First-principles data

Q: What does PBEsol give for In₃AlGa₂P₆ (P31m, trigonal) (-2% equibiaxial strain in (0001))?
A: The out-of-plane strain normal to (0001) is 1.018 %.

Task: estimate the PBEsol result for In₃GaO₆ (R3, rhombohedral) (+1% equibiaxial strain in (0001)).
Answer: out-of-plane strain normal to (0001) -0.976 %

Q: What does r2SCAN+D3(BJ) give for Sn₂SSe₃ (P-3m1, trigonal) (-0.5% equibiaxial strain in (0001))?
A: The out-of-plane strain normal to (0001) is 0.424 %.

Task: estimate the PBEsol result for Zr₃Mo₃Si₂ (R32, rhombohedral) (-1% equibiaxial strain in (0001)).
Answer: out-of-plane strain normal to (0001) 0.965 %

Task: estimate the PBEsol result for In₂GaSb₃ (P3m1, trigonal) (+3% equibiaxial strain in (0001)).
Answer: out-of-plane strain normal to (0001) -1.746 %

Q: What does PBEsol give for InAlO3 (R3c) (+1.5% biaxial strain in the (0001) plane)?
A: The out-of-plane strain normal to (0001) is -1.075 %.

Task: estimate the PBE+D3(BJ) result for BiSbSTe2 (R3m) (-2% biaxial strain in the (0001) plane).
Answer: out-of-plane strain normal to (0001) 2.187 %

Q: What does r2SCAN give for GaAl5P3As3 (P3m1) (+2% biaxial strain in the (0001) plane)?
A: The out-of-plane strain normal to (0001) is -0.926 %.

Q: What does PBE+D3(BJ) give for WMo₃S₇Te (P3m1, trigonal) (+2% equibiaxial strain in (0001))?
A: The out-of-plane strain normal to (0001) is -0.654 %.

Q: What does PBEsol give for CrMoN2 (P-3m1) (-1% biaxial strain in the (0001) plane)?
A: The out-of-plane strain normal to (0001) is 0.536 %.

Q: What does PBE give for InGaAlN3 (P3m1) (-2.25% biaxial strain in the (0001) plane)?
A: The out-of-plane strain normal to (0001) is 1.038 %.

Task: estimate the PBEsol result for Ca₃Ag₃PAs₂ (P-6, hexagonal) (-2.4% equibiaxial strain in (0001)).
Answer: out-of-plane strain normal to (0001) 1.829 %

Task: estimate the PBEsol result for Hg₄SeTe₃ (R3m, rhombohedral) (-1.5% equibiaxial strain in (0001)).
Answer: out-of-plane strain normal to (0001) 1.262 %

Q: What does LDA give for HfMoN2 (P-3m1) (+1% biaxial strain in the (0001) plane)?
A: The out-of-plane strain normal to (0001) is -0.521 %.

Q: What does PBE give for Ga₂AlN₂P (P3m1, trigonal) (-0.75% equibiaxial strain in (0001))?
A: The out-of-plane strain normal to (0001) is 0.420 %.

Task: estimate the PBEsol result for CdZnSSe (R3m) (+0.5% biaxial strain in the (0001) plane).
Answer: out-of-plane strain normal to (0001) -0.365 %

Q: What does PBE give for Ti4CN3 (R-3m) (-1.5% biaxial strain in the (0001) plane)?
A: The out-of-plane strain normal to (0001) is 0.922 %.

Q: What does LDA give for CdHgSSe (P3m1, trigonal) (+1% equibiaxial strain in (0001))?
A: The out-of-plane strain normal to (0001) is -0.959 %.

Task: estimate the PBE result for SnSiGe₂ (R3m, rhombohedral) (+0.8% equibiaxial strain in (0001)).
Answer: out-of-plane strain normal to (0001) -0.319 %

Q: What does PBEsol give for anti-CdCl2-type Cs2O (R-3m) (-3.6% biaxial strain in the (0001) plane)?
A: The out-of-plane strain normal to (0001) is 2.972 %.

Q: What does PBE give for LaYAl₂O₆ (R32, rhombohedral) (-1% equibiaxial strain in (0001))?
A: The out-of-plane strain normal to (0001) is 0.487 %.

Q: What does PBE give for SnSi₂C₃ (P3m1, trigonal) (-2% equibiaxial strain in (0001))?
A: The out-of-plane strain normal to (0001) is 0.452 %.

Q: What does PBE give for Ir₃Ni₃GeSi₂ (P-6, hexagonal) (-2.25% equibiaxial strain in (0001))?
A: The out-of-plane strain normal to (0001) is 2.677 %.

Task: estimate the PBE result for TiO₂ (P3₂21, trigonal) (+1.6% equibiaxial strain in (0001)).
Answer: out-of-plane strain normal to (0001) -2.120 %